Calculated properties

Formula; Symmetry; Case; Functional; Remark; Result
reaction Ni(iPr-amd)2* → Ni(CH3CH(CH3)NC(CH2)NCH(CH3)CH3)(iPr-amd)* + H* on Ni/Si-terminated NiSi(111) precovered with 1.3 N(CH3)2 per nm²; -; 1.54 nm² cell, iPr-amd: N,N'-diisopropylacetamidinate; r2SCAN+rVV10//rev-vdW-DF2; the same calculation in rev-vdW-DF2 missed its lab check on clean surfaces' barriers; "energy of the transition state relative to the gas-phase reactant -2.02 eV; energy of the transition state less that on the clean surface, both relative to the gas 0.66 eV"
gas-phase abstraction step Cu(iPr-AMD) + NH₂ → Cu(CH₃CH(CH₃)NC(CH₃)NC(CH₃)CH₃) + NH₃; -; iPr-amd: N,N'-diisopropylacetamidinate; ωB97X-D3(BJ); -; "Hirshfeld charge on the Cu in the first product 0.34 e; N-H distance (new bond in the second product) 1.01 Å; N-H Mayer bond order (new bond in the second product) 1.00; Hirshfeld charge on the N in the second product -0.33 e"
monoclinic ZrO₂; P2₁/c, No. 14; molybdenum on the zirconium site, charge +1, spin 1/2, about C1 symmetry, nucleus: O with 1 Mo at 1.88 Å and 2 Zr at 2.20 to 2.22 Å, 1.88 Å from the atom with the most spin; r2SCAN on HSE06 geometries; -; "quadrupole coupling eQVzz/h of ¹⁷O 3.19 MHz; net spin on the atom (in its Voronoi cell) 0.029 electrons"
the aqueous cleavage of the Ge-O bond of Ge(OH)2F-OSiH3 (a cluster model of SiGe's oxide) by H3PO4; -; 3 further explicit waters, etchant at 1 mol/L, associative path; ωB97M-V/SMD//B3LYP-D4; this method missed its lab check; "Gibbs energy barrier at 25 °C (largest rise from the reactants or any minimum reached first) 56.9 kJ/mol; log10 of the Eyring rate per bond in s⁻¹ (25 °C, 1 mol/L of etchant) 2.8"
zinc-blende ZnTe; -; scandium on the zinc site, total magnetization (μB): 0 for q = +1, 1 for q = 0; HISS; such values missed their lab check; "emission width at 0 K (electron capture at charge +1) 0.15 eV; emission width at 0 K (hole capture at charge 0) 0.15 eV"
single-layer WS₂; -; one impact of a neutral 15 eV Ar atom, polar angle 0°, impact parameter 0.49 Å relative to the outermost S and 1.42 Å relative to W 1.6 Å below the top, 0 K, depth referenced to the highest host atom (negative above); r2SCAN molecular dynamics; one trajectory, not a mean; "kinetic energy of the slab (at 1.3 fs) 0.00 eV; kinetic energy of the slab (at 8.9 fs) 0.00 eV; kinetic energy of the slab (at 16.7 fs) 0.03 eV; kinetic energy of the slab (at 25.1 fs) 0.77 eV; kinetic energy of the slab (at 29.3 fs) 2.22 eV; kinetic energy of the slab (at 42.4 fs) 2.94 eV"
the reaction CN* → C* + N* on Ir(211) precovered with 3.7 CHC per nm²; -; 1.09 nm² cell; rev-vdW-DF2; "the barrier may be far too high, as the path may not begin at the reactant's lowest pose; the layer rearranges into a higher form than its reference, and a lower one may exist; the search may have missed a lower arrangement of the layer"; "C-N distance in the transition state (breaking bond) 2.20 Å; magnitude of the transition state's imaginary frequency (rigid slab) 303 cm-1; net Bader charge on the adsorbate in the transition state -1.01 e; zero-point correction to the forward barrier -0.05 eV"
4H-SiC; P6₃mc, No. 186; vacancy–titanium complex (V_C–Ti_Si), ground-state configuration in each charge state; HSE06 hybrid DFT; not checked against measurements; "relaxation volume (charge +1, Fermi level at the valence band top) 0.8 Å³; relaxation volume (charge +1, Fermi level at the conduction band bottom) 1.2 Å³; slope of the formation energy with tensile biaxial strain in the (001) plane (charge +1, Fermi level at the valence band top) -57 meV/%; slope of the formation energy with tensile strain under uniaxial stress along [100] (charge +1, Fermi level at the valence band top, minimum over orientations) -47 meV/%; slope of the formation energy with tensile strain under uniaxial stress along [100] (charge +1, Fermi level at the valence band top, maximum over orientations) 27 meV/%"
amorphous Al₂O₃/amorphous InGaZn₄O₇ heterostructure; -; "O atom (bonded to 3 Al at 1.77 to 1.94 Å; 4.7 Å from the defect's centre; 3.6 Å into the amorphous Al2O3 from the interface) at an O vacancy with added 2 H (charge +4; 0.1 Å into the amorphous InGaZn4O7 from the interface) in a stack"; PBEsol ΔSCF on HSE06 geometries; "atoms' shifts narrowly missed their lab check; one small model of the interface; includes a wider rearrangement of the stack; the passivant doesn't stay bonded at the defect"; "core-level O 1s binding-energy shift (relative to the mean line inside the amorphous Al2O3 without the defect) 0.76 eV; initial-state part of the O 1s shift (relative to the mean line inside the amorphous Al2O3 without the defect) 0.81 eV; final-state (screening) part of the O 1s shift (relative to the mean line inside the amorphous Al2O3 without the defect) -0.05 eV"
HCN adsorbed on Al-terminated NiAl(100); -; -; RPBE//rev-vdW-DF2; the same calculation in rev-vdW-DF2 missed its lab check on binding energies; "harmonic free energy of adsorption at 10 Pa (200 °C) -0.46 eV; harmonic free energy of adsorption at 10 Pa (300 °C) -0.19 eV; harmonic free energy of adsorption at 10 Pa (400 °C) 0.07 eV"
non-crystalline Ga-Zn oxide of metal composition Ga:Zn = 5:1; -; "Ga atom (bonded to 4 O; 2.55 Å from the defect) at interstitial H (charge -1; as a hydroxyl; nearest metals Zn at 2.5 Å, Ga at 2.5 Å, Ga at 2.6 Å, Ga at 2.6 Å and Ga at 2.8 Å)"; HSE06 on r2SCAN geometries; "such values missed their lab check; a learned potential made the glass; metals trap two of the electrons; the sign means little, as η is near 1"; quadrupole coupling C_Q of ⁷¹Ga -8.5 MHz
clean TiN(100); -; ordered monolayer of the thiol C12H23F3S (R-SH → RS* + ½ H2, R = 12,12,12-trifluorododecyl), coverage 4.48 molecules nm⁻², 2 per surface cell; r2SCAN+rVV10 on rev-vdW-DF2 geometries; "this kind of calculation missed its lab check; such changes were mostly too negative"; change in work function on coating 2.98 eV
the gas-phase dissociative ionization e⁻ + SbCl2(NMe2) → SbCl2 + NMe2⁺ (rearranged) + 2 e⁻; -; -; CCSD(T)//ωB97X-D3(BJ); not checked against measurements; thermochemical threshold energy at 0 K 8.21 eV
Hf; P63/mmc; Os migration by the vacancy mechanism, on Hf's site, paired with a vacancy of Hf; r2SCAN meta-GGA; this method missed its lab check on differences between solutes; "activation energy of diffusion with equilibrium vacancies 3.39 eV; activation energy of diffusion at a fixed vacancy concentration 0.87 eV"
amorphous 2:1:2 indium-gallium-zinc oxide; -; In atom (bonded to 5 O at 2.07 to 2.24 Å), sample 6, generated by quenching, no defect introduced; LAK on r2SCAN geometries; "such values missed their lab check, which had only other elements; a learned potential made the glass"; quadrupole coupling C_Q of ¹¹⁵In 250 MHz
α-cristobalite SiO₂(101) surface with 4.9 single silanol groups/nm²; -; "reaction O-SiH2(NHtBu)* + iPrOH → O-SiH2(OiPr)* + tBuNH2 (co-reactant's ligand exchange; following O-H* + SiH2(NHtBu)2 → O-SiH2(NHtBu)* + tBuNH2; the grafted Si is bonded to one O of the surface), A_cell = 1.63 nm²"; transition-state theory on r2SCAN+rVV10; "this method missed its lab check on barriers; a higher saddle may lie on the way"; "log10 of the rate constant of crossing the barrier in s⁻¹ (from the adsorbed state, 100 °C) 2.8; log10 of the rate constant of crossing the barrier in s⁻¹ (from the adsorbed state, 200 °C) 4.7; log10 of the rate constant of crossing the barrier in s⁻¹ (from the adsorbed state, 300 °C) 6.0; log10 of the rate constant of crossing the barrier in s⁻¹ (from the adsorbed state, 400 °C) 6.9"
gaseous Ru(CO)(tBu-dad)⁻; -; doublet, anion of: carbonyl(1,4-di-tert-butyl-1,4-diazabutadiene)ruthenium; ωB97X-D3(BJ); -; "Hirshfeld charge on the Ru atom 0.22 e; Hirshfeld charge on the carbonyl ligand -0.39 e; Hirshfeld charge on the 1,4-di-tert-butyl-1,4-diazabutadiene ligand -0.83 e; Hirshfeld spin population on the Ru atom 0.86; Hirshfeld spin population on the carbonyl ligand -0.04; Hirshfeld spin population on the 1,4-di-tert-butyl-1,4-diazabutadiene ligand 0.18"
Si0.5Ge0.5(100)-(2×1), with one Cl on each dimer atom; -; "etch step (*Si)SiCl3 + *Ge-Cl → *Si-*Ge + SiCl4(g), where the two that stay were already bonded before the step (SiCl4 leaving, with a neighbour's Cl; once the site has reacted with 2 Cl2), at the Si that starts bonded to Cl at 2.05, Cl at 2.05, Cl at 2.06 and Si at 2.46 Å, whose 2.46 Å bond breaks, 1.22 nm² cell"; r2SCAN+rVV10; "this method missed its lab check on desorption; includes the strain of a crowded layer; may include the relief of strain in an etched pit; one random arrangement of the alloy"; reaction energy (to the separated products) -0.92 eV
InGaZnO₄ (amorphous, surface OH: 6.9 nm⁻²); -; "band of the antisymmetric Al-C stretch of CH3 bonded to Al (mixed with the skeletal bend at Al bonded to two C and two O; one mode per cell) at the reacting site before the step O-H* + O-AlMe2* → (O)2AlMe* + CH4 (earlier: AlMe3 monomer binds at O-H and loses Me as CH4), 1.2 nm² per periodic cell"; rev-vdW-DF2; "such values missed their lab check in r2SCAN+rVV10; one small patch, and a learned potential made the glass"; harmonic wavenumber 663 cm-1
fluorinated β-Ga₂O₃ (010) surface with an F coverage of 11.6 nm⁻²; -; ligand transfer F* + Zn(CH3)2 → CH3* + ZnF(CH3), which hands CH3 to a top Ga atom (originally bonded to 3 F and 2 O), 1.37 nm² slab cell; r2SCAN+rVV10; "this method missed its lab check on barriers; no saddle was found; the surface is metastable, as it has a lower form"; activation barrier (from the start of the path) 0.00 eV
hexagonal Ti₂AlN; P6₃/mmc, No. 194; indium diffusion by exchange with a vacancy, replacing aluminum, with an aluminum-site vacancy as its partner; r2SCAN meta-GGA; "not checked against measurements; activation energies built on it missed their lab check"; "migration barrier (within the (001) plane) 0.77 eV; top of the highest hop in which the guest moves (above the lowest guest-vacancy pair) 0.66 eV"
vacant O site with H introduced at the defect near the boundary between HfO₂ and (001)-oriented Si; -; 1.1 Å into amorphous HfO₂ from interface 1, the upper Si(001) face against HfO₂; HSE06 hybrid DFT; one site in one model; "net spin moment (charge state +1) 0.00 μB; length of the H atom's shortest bond, to Si (charge state +1) 1.553 Å; intrinsic atomic orbital (IAO) charge of the H atom (charge state +1) -0.24 e"
the reaction SiH3N(C(CH3)(NCH(CH3)2))(CH(CH3)2)* → iPr-amd* + SiH3* on Cu(111); -; iPr-amd: N,N'-diisopropylacetamidinate; harmonic transition-state theory on rev-vdW-DF2; this method missed its lab check on barriers; "log10 of the backward rate constant in s⁻¹ (300 °C, per site at unit coverages) 6.0; log10 of the reaction probability per collision from the gas (300 °C) -3.1"
initial complex formed between MoCl₂F₂ and HF in the gas phase before protolytic cleavage to MoClF₃ and HCl; -; in the S = 1 spin state; ωB97X-D3(BJ); -; "Mo-Cl distance (bond that the reaction breaks) 2.27 Å; Mo-Cl Mayer bond order (bond that the reaction breaks) 1.01; H-F distance (bond that the reaction breaks) 0.94 Å; H-F Mayer bond order (bond that the reaction breaks) 0.91; Mo-F distance (bond that the reaction forms) 2.38 Å; Mo-F Mayer bond order (bond that the reaction forms) 0.19"
amorphous 3:1:2 indium-gallium-zinc oxide; -; "O atom (neighbours Zn at 2.02 Å (which has 4 O), Zn at 2.02 Å (4 O), In at 2.08 Å (5 O), In at 2.10 Å (5 O); 2.67 Å from the defect) at an O vacancy (charge +2; the missing O was bonded to 4 In; nearest metals In at 2.0 Å, In at 2.3 Å, In at 2.4 Å, In at 2.4 Å and Ga at 3.3 Å), 1 eV line broadening, absolute energy scale set by the measured peak of ZnO"; LAK with a full core hole on r2SCAN geometries; "not checked against measurements; a learned potential made the glass; includes a lasting rearrangement of the glass"; "peak cross-section of the O K-edge absorption (1st of 5 peaks) 0.31 Mb; peak cross-section of the O K-edge absorption (2nd of 5 peaks) 0.81 Mb; peak cross-section of the O K-edge absorption (3rd of 5 peaks) 0.83 Mb; peak cross-section of the O K-edge absorption (4th of 5 peaks) 0.83 Mb; peak cross-section of the O K-edge absorption (5th of 5 peaks) 0.51 Mb"
near-interface Si dangling bond (three N neighbours) with an extra H, Si₃N₄ on GaN(11̄00); -; at a depth of 5.0 Å in amorphous Si₃N₄ from interface 2; r2SCAN meta-GGA; "one site in one model; a lower structure may be missing; not checked against measurements"; binding energy (positive if bound) relative to a free H atom (Fermi level at the CBM of GaN) 3.25 eV
GeS₂ in non-crystalline form; -; one NH3 molecule, at the minimum-energy site of one simulation cell, centre 1.3 Å from the closest atom of the guest-free glass, closest contact N···Ge = 1.98 Å; PBE0-D3(BJ) on r2SCAN+rVV10 geometries; "not checked against measurements; a learned potential made the glass"; solution energy (from the free gas, negative if bound) -1.11 eV
CH₃OH* → CH₃O* + H* on acac-precovered Rh(111) (1.9 acac/nm²); -; 1.57 nm² cell, acac: acetylacetonate; rev-vdW-DF2; the barrier may be too high, as the path starts above the reactants' lowest state; "O-H distance in the transition state (breaking bond) 1.53 Å; magnitude of the transition state's imaginary frequency (rigid slab) 765 cm-1; net Bader charge on the adsorbate in the transition state -0.33 e; zero-point correction to the forward barrier -0.25 eV"
hydroxylated monoclinic HfO2(-111), with 2.3 terminal OH and 2.3 bridging OH per nm²; -; "C atom (bonded to N and 3 C; one of 2 alike) of intact adsorbed Mo(NtBu)2(NMe2)2, coverage 0.57 per nm²"; r2SCAN ΔSCF on r2SCAN+rVV10 geometries; its lab check passed, but had no case like this; core-level C 1s binding energy (from the vacuum level of the adsorbate-free surface, calibrated to one measured line) 290.94 eV
reaction of the HF₂⁻ anion with Si(OH)₂F–OSiH₃ (model compound for SiO₂) that cleaves the Si–O linkage in water; -; 2 added explicit waters, c(etchant) = 1 mol/L, along the associative path; LC-ωPBE-D3(BJ)/SMD//B3LYP-D4; this method missed its lab check; "Gibbs energy of the reactant complex relative to the separated reactants (25 °C) 9.2 kJ/mol; Gibbs energy of the first transition state relative to the separated reactants (Si-F forms, 25 °C) 28.2 kJ/mol; Gibbs energy of the first intermediate relative to the separated reactants (adduct, 25 °C) 13.4 kJ/mol; Gibbs energy of the second intermediate relative to the separated reactants (adduct, 25 °C) 33.3 kJ/mol; Gibbs energy of the product complex relative to the separated reactants (25 °C) 3.2 kJ/mol"
initially clean GaAs(110) after adsorption of 4.4 Br atoms per nm²; -; reaction 1/2 Br2(g) → Br(surface), 1.35 nm² slab cell; rev-vdW-DF2//r2SCAN+rVV10; "r2SCAN+rVV10 missed its lab check on metals; a rebuilt layer, which a real surface needn't reach"; "mean reaction energy (from zero up to this coverage) -1.51 eV; mean reaction energy (from 3.0 per nm² up to this coverage) -1.37 eV"
near-surface diffusion of O away from the bulk in Al/Ir-terminated IrAl(110); -; O coverage 5.9 nm⁻² (3 per cell), least strongly bound atom, lowest-energy site at depth 2.15–4.3 Å → lowest-energy subsurface site at depth ≤ 2.15 Å, others stay on the surface; r2SCAN+rVV10 + harmonic transition-state theory on rescaled rev-vdW-DF2 geometries and vibrations; "not checked against measurements; a whole plane shifted sideways, so it may depend on the slab's size; the saddle leads to a state with another adatom moved"; "log10 of the rate constant in s⁻¹ (200 °C) 6.1; log10 of the rate constant in s⁻¹ (300 °C) 7.3; log10 of the rate constant in s⁻¹ (400 °C) 8.1"